Computed values

compound  system  method  remark  segregation energy E_seg relative to the slab center (negative = favorable) [eV per N]
a free-standing (001) film of 6 cation layers cut from monoclinic (P21/c) Hf0.5Zr0.5O2  Hf and Zr in alternate planes, 2×1 cell, bare, doped with 1 N for O and 1 F for O per 53 Å² cell, dopants in the outermost cation layer at the face with the lower vacuum level before doping  PBEsol on r2SCAN+rVV10 geometries  the same calculation in r2SCAN+rVV10 missed its lab check  -0.903